{"compound": "silver cobalt fluoride (AgCoF₄)", "space_group": "No. 65", "system": "(010)-oriented surface, 7.2 Å slab", "method": "PBEsol+U", "remark": "not the ground state; doubtful: it includes the strain energy of another functional's geometry", "surface energy γ [J m-2]": 0.2}
{"compound": "Co-Fe compound CoFe", "space_group": "No. 67", "system": "(010)-oriented surface, 4.0 Å slab", "method": "EAM (force field)", "surface energy γ [J m-2]": 1.8}
{"compound": "barium strontium platinum silicide (BaSrPtSi)", "space_group": "No. 160", "system": "(112̄0)-oriented surface, 10.7 Å slab", "method": "r²SCAN+SOC", "remark": "doubtful: it includes the strain energy of another functional's geometry", "surface energy γ [J m-2]": 0.6}
{"compound": "Mo2Rh2Pt5", "space_group": "C2/m", "system": "(100) surface, 4.1 Å film", "method": "r2SCAN", "surface energy γ [J m-2]": 2.4}
{"compound": "silver cadmium gallium selenide (AgCd₂GaSe₄)", "space_group": "No. 8", "system": "(010)-oriented surface, 4.2 Å slab", "method": "r2SCAN", "surface energy γ [J m-2]": 0.2}
{"compound": "copper zinc germanide (Cu₆Zn₅Ge)", "space_group": "No. 10", "system": "(001)-oriented surface, 12.7 Å slab", "method": "vdW-DF3-opt1", "remark": "doubtful: it includes the strain energy of another functional's geometry", "surface energy γ [J m-2]": 1.3}
{"compound": "aluminum bismuth sulfide (AlBiS₂)", "space_group": "No. 13", "system": "(110)-oriented surface, 9.6 Å slab", "method": "PBEsol", "surface energy γ [J m-2]": 0.6}
{"compound": "hafnium tin antimonide (Hf₅SnSb₂)", "space_group": "No. 140", "system": "(101)-oriented surface, 12.5 Å slab", "method": "HSE06", "remark": "doubtful: it includes the strain energy of another functional's geometry", "surface energy γ [J m-2]": 1.3}
{"compound": "Ta-Au-Cu compound TaAu₂Cu", "space_group": "No. 99", "system": "(110)-oriented surface, 8.1 Å slab", "method": "PET-OMAD-S (machine-learned potential)", "surface energy γ [J m-2]": 1.7}
{"compound": "Sc-Ag-Ga compound Sc₂AgGa₂", "space_group": "No. 12", "system": "(010)-oriented surface, 4.2 Å slab", "method": "LDA", "remark": "doubtful: it includes the strain energy of another functional's geometry", "surface energy γ [J m-2]": 1.6}
{"compound": "scandium zirconium nitride (Sc₂ZrN₂)", "space_group": "No. 166", "system": "(112̄0)-oriented surface, 9.6 Å slab", "method": "HSE06", "remark": "doubtful: it includes the strain energy of another functional's geometry", "surface energy γ [J m-2]": 2.1}
{"compound": "Cr-Fe compound Cr₃Fe", "space_group": "No. 166", "system": "(0001)-oriented surface, 6.4 Å slab", "method": "MEAM (force field)", "surface energy γ [J m-2]": 2.4}
{"compound": "francium potassium iodide (FrKI₂)", "space_group": "No. 166", "system": "(101̄0)-oriented surface, 12.0 Å slab", "method": "mBEEF", "remark": "doubtful: it includes the strain energy of another functional's geometry", "surface energy γ [J m-2]": 0.2}
{"compound": "HfGeTe(100) surface", "space_group": "No. 129", "system": "9.6 Å slab", "method": "SevenNet-l3i5 (machine-learned potential)", "surface energy γ [J m-2]": 1.0}
{"compound": "Cu3Sn", "space_group": "Pm-3m", "system": "(111) surface, 8.8 Å film", "method": "r2SCAN", "surface energy γ [J m-2]": 0.8}
{"compound": "Ti-Pd compound TiPd₄", "space_group": "No. 87", "system": "(110)-oriented surface, 13.1 Å slab", "method": "PET-MAD-S 1.6 (machine-learned potential)", "surface energy γ [J m-2]": 1.9}